crystal & space group & case & functional & remark & result \\
\hline
SbVSe$_{4}$ & P6$_{3}$/mmc, #194 & - & LDA & - & total magnetic moment per atom 0.17 μB per atom \\
Cu$_{4}$ICl$_{3}$ & P-43m, #215 & biaxially strained by -1% in the (111) plane & PBEsol & - & conduction-band effective mass 0.19 m₀ \\
Si$_{2}$CGe & R3m, #160 & - & LDA & - & average DOS within approximately ±0.2 eV of the Fermi level 0.208 states/eV per atom \\
MgZnSe$_{2}$ & Cm, #8 & - & SevenNet-0 (machine-learned potential) & - & bulk modulus B$_{0}$ 50 GPa \\
Mn4VO8 & C2/m & - & PBE+U & - & enthalpy of formation -2.08 eV atom⁻¹ \\
PbZnS$_{2}$ & P3m1, #156 & - & LDA & - & atomic volume 24.5 Å^3/atom \\
Fe$_{3}$Co$_{2}$Mn & P-3m1, #164 & biaxially strained by -1% in the (10-10) plane & LDA & - & total magnetic moment per atom 2.02 μB per atom \\
LiBiZr2Se6 & Pmm2 & at 1.5 GPa & optB88-vdW & - & calculated band gap 0.35 eV \\
Li$_{4}$TaBiV$_{2}$O$_{12}$ & R3, #146 & biaxially strained by +0.8% in the (0001) plane & PBEsol & - & atomic volume 10.2 Å^3/atom \\
LaCrO3 & Pnma, #62 & ferromagnetically ordered & r2SCAN+rVV10 & - & total magnetic moment per atom 0.60 μB per atom \\
MgMnO$_{2}$ & R-3m, #166 & - & PBEsol & not the ground state & calculated band gap 0.35 eV \\
Li$_{3}$NbS$_{4}$ & P-43m, #215 & - & r2SCAN & without LO-TO splitting & top zone-centre optical mode 485 1/cm \\